Relaxed structures from a DFT study of Ru substituting for Sc at the coincidence interface of Al3Sc(111) with Ti(0001)

They can include metastable forms and reference structures, such as a clean host or a free molecule. Learned potentials proposed many of the starting structures, and made any amorphous part.

A periodic cell (Al54RuSc17Ti48), relaxed in r2SCAN with the first 24 atoms held:
120
Lattice="8.6688 5.0049 0 -8.6688 5.0049 0 -2.8896 1.6683 23.6332" pbc="T T T"
Ti -2.883 1.686 19.965
Ti -1.45 4.169 19.965
Ti -8.686 6.691 19.965
Ti -5.773 6.691 19.965
Ti -2.906 6.691 19.965
Ti 0.006 6.691 19.965
Ti 2.873 6.691 19.965
Ti -4.34 9.174 19.965
Ti 1.44 9.174 19.965
Ti -4.34 4.182 20.167
Ti 1.44 4.182 20.167
Ti -1.45 9.187 20.167
Al -2.848 3.321 22.355
Al -0.052 3.321 22.355
Al -10.119 5.904 22.355
Al -4.34 5.904 22.355
Al 1.44 5.904 22.355
Al -5.738 8.326 22.355
Al -2.941 8.326 22.355
Al 0.041 8.326 22.355
Al 2.838 8.326 22.355
Sc -7.229 5.851 22.47
Sc -1.45 5.851 22.47
Sc 4.329 5.851 22.47
Al 1.44 2.494 1.128
Al -8.659 5.025 1.129
Al -5.8 5.025 1.127
Al -2.878 5.025 1.127
Al -0.021 5.027 1.126
Al 2.901 5.026 1.127
Al 5.756 5.026 1.126
Al -1.45 7.497 1.125
Al 4.33 7.497 1.125
Sc -1.449 2.513 1.157
Sc -4.341 7.518 1.157
Sc 1.44 7.519 1.157
Al -1.45 0.848 3.526
Al -5.784 3.347 3.527
Al -2.893 3.348 3.526
Al -0.005 3.349 3.527
Al 2.886 3.348 3.527
Sc -7.228 5.85 3.505
Al -4.338 5.852 3.527
Sc -1.449 5.851 3.498
Al 1.44 5.852 3.526
Sc 4.33 5.851 3.498
Al -2.895 8.353 3.526
Al -0.003 8.352 3.526
Al -2.895 1.685 5.881
Al -0.008 1.682 5.892
Al -7.227 4.177 5.892
Sc -4.343 4.187 5.914
Al -1.454 4.182 5.881
Sc 1.442 4.176 5.915
Al 4.337 4.182 5.881
Al -5.779 6.687 5.893
Al -2.89 6.691 5.881
Al -0.001 6.68 5.882
Al 2.882 6.681 5.881
Sc -1.443 9.192 5.913
Sc -1.478 2.534 8.242
Sc -4.306 7.538 8.243
Sc 1.442 7.484 8.243
Al 1.442 2.514 8.28
Al -4.356 2.554 8.296
Al -8.669 5.019 8.277
Al -5.783 5.018 8.279
Al -2.933 5.016 8.293
Al 0.02 4.982 8.296
Al 2.864 4.982 8.295
Al 5.819 5.015 8.294
Al -1.428 7.558 8.294
Ru -7.228 5.848 10.193
Sc -1.449 5.852 10.566
Sc 4.333 5.85 10.565
Al -1.318 0.86 10.672
Al 0.051 3.23 10.674
Al 2.833 3.229 10.675
Al -2.998 3.408 10.68
Al -5.859 3.454 10.674
Al 1.441 5.732 10.679
Al -4.467 5.863 10.673
Al -2.787 8.414 10.679
Al 0.074 8.459 10.672
Ti -1.554 2.574 12.893
Ti 1.441 7.397 12.894
Ti -4.231 7.579 12.893
Ti -4.401 2.55 13.047
Ti -0.002 4.941 13.047
Ti 2.886 4.941 13.047
Ti -8.665 5.019 12.983
Ti -5.789 5.018 12.984
Ti -2.958 5.053 13.045
Ti -7.228 7.512 12.985
Ti -1.384 7.556 13.045
Ti -2.83 10.058 13.046
Ti -8.701 6.702 15.2
Ti -5.753 6.702 15.2
Ti 1.441 9.155 15.201
Ti -2.893 1.702 15.286
Ti -1.467 4.17 15.285
Ti -2.892 6.708 15.284
Ti 0.015 6.675 15.286
Ti 2.867 6.675 15.285
Ti -4.318 9.176 15.286
Ti -4.363 4.198 15.356
Ti 1.442 4.154 15.356
Ti -1.423 9.203 15.355
Ti -1.441 2.506 17.636
Ti -4.348 7.511 17.637
Ti 1.439 7.527 17.637
Ti -4.338 2.544 17.743
Ti -5.762 5 17.733
Ti -2.921 4.998 17.742
Ti 0.023 4.999 17.743
Ti 2.857 5 17.742
Ti -7.23 7.543 17.733
Ti -1.452 7.549 17.742
Ti -2.869 10.002 17.743
Ti -0.027 10.006 17.733

A periodic cell (Al54RuSc17Ti48), relaxed in r2SCAN with the first 24 atoms held:
120
Lattice="8.6688 5.0049 0 -8.6688 5.0049 0 -2.8896 1.6683 23.6332" pbc="T T T"
Ti -2.883 1.686 19.965
Ti -1.45 4.169 19.965
Ti -8.686 6.691 19.965
Ti -5.773 6.691 19.965
Ti -2.906 6.691 19.965
Ti 0.006 6.691 19.965
Ti 2.873 6.691 19.965
Ti -4.34 9.174 19.965
Ti 1.44 9.174 19.965
Ti -4.34 4.182 20.167
Ti 1.44 4.182 20.167
Ti -1.45 9.187 20.167
Al -2.848 3.321 22.355
Al -0.052 3.321 22.355
Al -10.119 5.904 22.355
Al -4.34 5.904 22.355
Al 1.44 5.904 22.355
Al -5.738 8.326 22.355
Al -2.941 8.326 22.355
Al 0.041 8.326 22.355
Al 2.838 8.326 22.355
Sc -7.229 5.851 22.47
Sc -1.45 5.851 22.47
Sc 4.329 5.851 22.47
Al 1.439 2.489 1.125
Al -8.656 5.027 1.129
Al -5.801 5.025 1.126
Al -2.877 5.027 1.129
Al -0.026 5.028 1.126
Al 2.901 5.026 1.125
Al 5.755 5.028 1.128
Al -1.451 7.499 1.126
Al 4.329 7.496 1.128
Sc -1.449 2.514 1.179
Sc -4.34 7.518 1.162
Sc 1.439 7.519 1.161
Al 2.888 3.345 3.522
Al -5.792 3.351 3.523
Sc -1.447 5.843 3.505
Sc -7.234 5.858 3.506
Al -4.339 5.852 3.527
Al 1.438 5.856 3.521
Sc 4.33 5.851 3.508
Al -2.896 8.346 3.524
Al -0.004 8.354 3.527
Al -1.452 0.86 3.554
Al -2.885 3.339 3.554
Al -0.018 3.341 3.558
Al -2.881 1.689 5.927
Al -7.246 4.207 5.898
Sc -4.374 4.202 5.887
Sc 1.477 4.204 5.878
Al 4.339 4.185 5.891
Al -5.803 6.687 5.902
Al -2.883 6.658 5.897
Al -0.013 6.667 5.901
Al 2.893 6.691 5.891
Sc -1.451 9.15 5.888
Al -0.053 1.718 5.97
Al -1.443 4.124 5.969
Ru -1.703 2.354 8.163
Al -4.303 2.537 8.243
Al 2.86 5.002 8.247
Al 5.809 5.032 8.243
Sc -4.325 7.518 8.242
Sc 1.449 7.532 8.242
Al 1.36 2.537 8.263
Al -2.852 4.925 8.264
Al -0.023 4.935 8.264
Al -5.75 5.008 8.254
Al -8.73 5.095 8.265
Al -1.438 7.552 8.255
Sc 4.304 5.833 10.521
Al -1.442 0.88 10.586
Al -2.858 3.332 10.586
Al -0.007 3.344 10.611
Al -5.687 3.37 10.622
Al 2.817 3.374 10.624
Sc -7.156 5.822 10.55
Al -4.299 5.761 10.622
Al 1.431 5.777 10.622
Sc -1.436 5.923 10.55
Al -2.823 8.422 10.624
Al -0.06 8.428 10.622
Ti -1.442 2.515 12.842
Ti -4.33 7.511 12.787
Ti 1.442 7.524 12.785
Ti -4.329 2.528 13.007
Ti -8.68 5.016 13.026
Ti -5.759 5.001 13.043
Ti -2.893 5.006 13.027
Ti 0.018 5.008 13.033
Ti 2.868 5.003 13.043
Ti -7.221 7.536 13.033
Ti -1.444 7.543 13.041
Ti -2.876 10.017 13.01
Ti -5.753 6.711 15.247
Ti -2.921 6.693 15.248
Ti 0.035 6.696 15.247
Ti 2.866 6.715 15.238
Ti -4.323 9.153 15.239
Ti 1.434 9.157 15.249
Ti -2.875 1.69 15.252
Ti -1.442 4.161 15.261
Ti -8.687 6.699 15.26
Ti -4.327 4.179 15.368
Ti 1.443 4.183 15.375
Ti -1.446 9.198 15.368
Ti -1.45 2.51 17.614
Ti -4.338 7.518 17.622
Ti 1.442 7.515 17.621
Ti -4.339 2.542 17.74
Ti -5.757 5 17.738
Ti -2.919 4.999 17.742
Ti 0.021 4.999 17.743
Ti 2.863 5.001 17.738
Ti -7.228 7.546 17.743
Ti -1.448 7.547 17.736
Ti -2.868 10.004 17.74
Ti -0.029 10.005 17.741

A slab (Al54RuSc17Ti48, net moment 13.1 μB), relaxed in r2SCAN with the first 24 atoms held:
120
Lattice="8.6688 5.0049 0 -8.6688 5.0049 0 0 0 34.34" pbc="T T F"
Ti -2.883 1.686 13.433
Ti -0.016 1.686 13.433
Ti 2.897 1.686 13.433
Ti -1.449 4.169 13.433
Ti 4.33 4.169 13.433
Ti -2.906 6.691 13.433
Ti 0.007 6.691 13.433
Ti 2.873 6.691 13.433
Ti 1.44 9.174 13.433
Ti -4.339 4.182 13.634
Ti 1.44 4.182 13.634
Ti 7.22 4.182 13.634
Al -1.449 0.899 15.823
Al -2.848 3.321 15.823
Al -0.051 3.321 15.823
Al 2.932 3.321 15.823
Al 5.728 3.321 15.823
Al -4.339 5.904 15.823
Al 1.44 5.904 15.823
Al 0.042 8.326 15.823
Al 2.839 8.326 15.823
Sc 1.44 0.845 15.938
Sc -1.449 5.85 15.938
Sc 4.33 5.85 15.938
Ti -0.008 0.007 6.524
Ti -4.338 2.517 6.524
Ti -1.449 2.512 6.497
Ti 1.441 2.517 6.524
Ti 4.331 2.512 6.497
Ti -5.779 5.012 6.524
Ti -2.898 5.011 6.524
Ti 0 5.012 6.525
Ti 2.882 5.011 6.524
Ti 5.779 5.012 6.525
Ti -1.449 7.522 6.524
Ti 1.441 7.516 6.497
Ti -2.892 1.681 8.726
Ti -0.006 1.68 8.726
Ti 2.887 1.68 8.726
Ti -7.228 4.179 8.726
Ti -1.449 4.178 8.726
Ti 4.33 4.178 8.726
Ti -2.895 6.685 8.726
Ti -0.002 6.685 8.726
Ti 2.884 6.685 8.726
Ti -4.339 4.182 8.77
Ti 1.441 4.182 8.77
Ti 7.22 4.182 8.77
Ti -1.449 2.512 11.129
Ti 4.331 2.512 11.13
Ti 1.441 7.517 11.13
Ti -4.338 2.547 11.215
Ti 1.441 2.547 11.215
Ti -5.752 4.996 11.215
Ti -2.924 4.996 11.215
Ti 0.027 4.996 11.215
Ti 2.855 4.996 11.215
Ti 5.807 4.996 11.215
Ti 8.634 4.996 11.215
Ti -1.448 7.553 11.215
Al -2.879 1.69 18.221
Al -0.02 1.69 18.222
Al 2.903 1.691 18.22
Al -1.45 4.163 18.221
Al 4.329 4.161 18.22
Al -2.911 6.696 18.222
Al 0.012 6.697 18.221
Al 2.867 6.695 18.221
Al 1.44 9.166 18.22
Sc -4.339 4.182 18.252
Sc 1.439 4.182 18.251
Sc 7.219 4.184 18.251
Al -0.005 0.013 20.615
Al -4.342 2.517 20.615
Sc -1.451 2.517 20.59
Al 1.44 2.517 20.615
Sc 4.328 2.517 20.588
Al -5.783 5.017 20.617
Al -2.895 5.021 20.615
Al -0.006 5.021 20.616
Al 2.879 5.018 20.618
Al 5.771 5.019 20.614
Al -1.451 7.526 20.618
Sc 1.439 7.522 20.587
Al -1.452 0.847 22.973
Sc 1.435 0.853 22.982
Al -5.787 3.355 22.971
Al -2.9 3.355 22.971
Al -0.004 3.355 22.972
Al 2.884 3.355 22.973
Al 5.773 3.351 22.972
Al -4.344 5.856 22.974
Sc -1.453 5.853 22.983
Al 1.439 5.856 22.972
Sc 4.329 5.857 22.982
Al -0.008 8.356 22.971
Al -2.904 1.683 25.338
Al -0.003 1.683 25.339
Sc -4.357 4.198 25.32
Al -1.453 4.196 25.337
Sc 1.45 4.198 25.321
Sc 7.215 4.171 25.322
Al 2.847 1.674 25.375
Al -7.24 4.227 25.37
Al 4.333 4.226 25.373
Al -2.871 6.668 25.373
Al -0.036 6.667 25.371
Al 2.915 6.679 25.371
Ru -1.456 2.525 27.231
Sc 4.326 2.523 27.649
Sc 1.436 7.529 27.643
Al -0.032 0.098 27.784
Al -4.271 2.504 27.777
Al 1.363 2.503 27.782
Al -2.843 4.966 27.779
Al -0.063 4.966 27.776
Al -5.84 5.056 27.827
Al 2.932 5.057 27.828
Al 5.792 5.103 27.783
Al -1.453 7.467 27.823

A slab (Al54RuSc17Ti48, net moment 13.1 μB), relaxed in r2SCAN with the first 24 atoms held:
120
Lattice="8.6688 5.0049 0 -8.6688 5.0049 0 0 0 34.34" pbc="T T F"
Ti -2.883 1.686 13.433
Ti -0.016 1.686 13.433
Ti 2.897 1.686 13.433
Ti -1.449 4.169 13.433
Ti 4.33 4.169 13.433
Ti -2.906 6.691 13.433
Ti 0.007 6.691 13.433
Ti 2.873 6.691 13.433
Ti 1.44 9.174 13.433
Ti -4.339 4.182 13.634
Ti 1.44 4.182 13.634
Ti 7.22 4.182 13.634
Al -1.449 0.899 15.823
Al -2.848 3.321 15.823
Al -0.051 3.321 15.823
Al 2.932 3.321 15.823
Al 5.728 3.321 15.823
Al -4.339 5.904 15.823
Al 1.44 5.904 15.823
Al 0.042 8.326 15.823
Al 2.839 8.326 15.823
Sc 1.44 0.845 15.938
Sc -1.449 5.85 15.938
Sc 4.33 5.85 15.938
Ti -0.009 0.008 6.524
Ti -4.339 2.519 6.524
Ti -1.449 2.513 6.496
Ti 1.441 2.519 6.524
Ti 4.33 2.513 6.495
Ti -5.779 5.013 6.525
Ti -2.898 5.013 6.524
Ti 0 5.013 6.524
Ti 2.881 5.013 6.524
Ti 5.779 5.013 6.524
Ti -1.449 7.524 6.524
Ti 1.441 7.518 6.496
Ti -2.892 1.681 8.724
Ti -0.006 1.681 8.724
Ti 2.887 1.681 8.724
Ti -7.228 4.179 8.725
Ti -1.449 4.179 8.725
Ti 4.33 4.179 8.724
Ti -2.896 6.686 8.724
Ti -0.003 6.686 8.724
Ti 2.883 6.686 8.724
Ti -4.339 4.183 8.771
Ti 1.44 4.183 8.771
Ti 7.219 4.183 8.771
Ti -1.448 2.512 11.13
Ti 4.331 2.513 11.13
Ti 1.441 7.517 11.13
Ti -4.338 2.548 11.216
Ti 1.442 2.548 11.215
Ti -5.752 4.997 11.217
Ti -2.924 4.996 11.217
Ti 0.027 4.996 11.216
Ti 2.855 4.997 11.216
Ti 5.807 4.997 11.216
Ti 8.634 4.996 11.215
Ti -1.449 7.553 11.216
Al -2.877 1.69 18.221
Al -0.024 1.689 18.221
Al 2.902 1.691 18.221
Al -1.451 4.159 18.22
Al 4.328 4.16 18.221
Al -2.913 6.696 18.222
Al 0.012 6.695 18.221
Al 2.865 6.694 18.222
Al 1.438 9.163 18.22
Sc -4.341 4.181 18.255
Sc 1.438 4.181 18.25
Sc 7.218 4.182 18.25
Al -0.012 0.011 20.613
Al -4.342 2.52 20.619
Sc -1.457 2.516 20.588
Al 1.434 2.518 20.612
Sc 4.327 2.506 20.59
Al -5.782 5.013 20.62
Al -2.903 5.012 20.619
Al -0.005 5.017 20.613
Al 2.881 5.013 20.614
Al 5.771 5.013 20.613
Al -1.45 7.522 20.613
Sc 1.442 7.522 20.589
Al -1.46 0.863 22.986
Sc 1.42 0.856 22.968
Al -0.028 3.342 22.985
Al 2.894 3.336 22.986
Al 5.756 3.335 22.986
Al -5.773 3.357 22.972
Al -2.912 3.355 22.967
Al -4.345 5.834 22.971
Sc 4.325 5.834 22.968
Sc -1.441 5.86 22.968
Al 1.44 5.87 22.987
Al 0.009 8.346 22.986
Ru -4.332 4.18 24.945
Sc 1.43 4.181 25.302
Sc 7.214 4.181 25.302
Al 0.034 1.652 25.37
Al -2.949 1.752 25.354
Al -7.144 4.187 25.354
Al -1.547 4.188 25.353
Al 4.322 4.235 25.371
Al -5.75 6.601 25.357
Al -2.941 6.603 25.357
Al -0.056 6.657 25.371
Al 2.927 6.756 25.356
Sc -1.411 2.487 27.691
Al -4.346 2.592 27.667
Sc 4.321 2.568 27.695
Al -5.718 4.973 27.663
Al -2.97 4.974 27.669
Sc 1.385 7.492 27.693
Al 1.455 2.482 27.759
Al -8.636 5.015 27.763
Al -0.058 5.014 27.759
Al 2.898 5.053 27.756
Al 5.742 5.056 27.758
Al -1.48 7.484 27.758

A slab (Al54RuSc17Ti48, net moment 8.7 μB), relaxed in r2SCAN with the first 24 atoms held:
120
Lattice="8.6688 5.0049 0 -8.6688 5.0049 0 0 0 34.34" pbc="T T F"
Ti -2.883 1.686 13.433
Ti -0.016 1.686 13.433
Ti 2.897 1.686 13.433
Ti -1.449 4.169 13.433
Ti 4.33 4.169 13.433
Ti -2.906 6.691 13.433
Ti 0.007 6.691 13.433
Ti 2.873 6.691 13.433
Ti 1.44 9.174 13.433
Ti -4.339 4.182 13.634
Ti 1.44 4.182 13.634
Ti 7.22 4.182 13.634
Al -1.449 0.899 15.823
Al -2.848 3.321 15.823
Al -0.051 3.321 15.823
Al 2.932 3.321 15.823
Al 5.728 3.321 15.823
Al -4.339 5.904 15.823
Al 1.44 5.904 15.823
Al 0.042 8.326 15.823
Al 2.839 8.326 15.823
Sc 1.44 0.845 15.938
Sc -1.449 5.85 15.938
Sc 4.33 5.85 15.938
Ru 1.443 0.838 5.005
Ti -1.315 2.437 6.41
Ti 4.202 2.438 6.409
Ti 1.444 7.672 6.406
Ti -4.282 2.524 6.477
Ti -2.873 4.966 6.476
Ti 5.761 4.966 6.476
Ti 0.035 5.054 6.478
Ti 2.852 5.054 6.477
Ti -1.5 7.53 6.477
Ti 0.014 0.019 6.673
Ti 1.444 2.495 6.667
Ti -5.795 5.024 6.671
Ti 0.007 6.723 8.649
Ti 2.879 6.722 8.649
Ti -2.855 1.667 8.653
Ti -1.419 4.156 8.653
Ti 4.305 4.156 8.652
Ti -2.928 6.673 8.652
Ti -4.285 4.153 8.798
Ti 1.442 4.24 8.797
Ti 7.17 4.154 8.799
Ti -0.026 1.696 8.857
Ti 2.912 1.695 8.856
Ti 1.444 9.156 8.858
Ti -1.48 2.531 11.118
Ti 4.363 2.531 11.118
Ti 1.441 7.479 11.118
Ti -4.347 2.546 11.209
Ti 1.441 2.552 11.234
Ti -5.748 4.995 11.235
Ti -2.926 5.005 11.21
Ti 0.021 4.99 11.209
Ti 2.862 4.99 11.21
Ti 5.809 5.005 11.209
Ti 8.631 4.995 11.234
Ti -1.439 7.551 11.209
Al -2.876 1.692 18.223
Al -0.022 1.691 18.225
Al 2.903 1.692 18.222
Sc -4.339 4.184 18.249
Al -1.45 4.161 18.222
Sc 1.441 4.184 18.249
Al 4.33 4.161 18.22
Sc 7.219 4.183 18.249
Al -2.911 6.697 18.222
Al 0.013 6.697 18.222
Al 2.868 6.696 18.223
Al 1.44 9.166 18.221
Al -0.009 0.015 20.618
Al -4.339 2.522 20.617
Sc -1.45 2.518 20.595
Al 1.439 2.522 20.617
Sc 4.329 2.519 20.59
Al -5.783 5.02 20.615
Al -2.896 5.019 20.617
Al -0.004 5.02 20.617
Al 2.881 5.02 20.615
Al 5.775 5.021 20.617
Al -1.45 7.527 20.615
Sc 1.44 7.524 20.589
Al -1.451 0.855 22.983
Sc 1.433 0.857 22.986
Al -5.781 3.353 22.966
Al -2.894 3.355 22.983
Al -0.008 3.354 22.983
Al 2.88 3.352 22.97
Al 5.771 3.36 22.968
Al -4.336 5.856 22.969
Sc -1.452 5.853 22.988
Al 1.434 5.857 22.967
Sc 4.333 5.862 22.987
Al -0.004 8.365 22.967
Sc -4.356 4.2 25.298
Sc 1.448 4.201 25.298
Sc 7.216 4.178 25.299
Al 2.851 1.681 25.366
Al -7.24 4.224 25.361
Al 4.332 4.223 25.363
Al -2.878 6.676 25.364
Al -0.029 6.676 25.362
Al 2.909 6.687 25.363
Al -2.872 1.705 25.478
Al -0.034 1.705 25.475
Al -1.453 4.163 25.477
Al 1.471 2.456 27.72
Sc 4.324 2.53 27.657
Al -8.597 5.038 27.716
Al 5.687 5.034 27.719
Al -2.859 5.099 27.721
Al -0.051 5.1 27.717
Sc 1.435 7.536 27.654
Al 4.287 7.462 27.719
Al -5.788 5.031 27.825
Al 2.876 5.031 27.828
Al -1.454 7.539 27.827
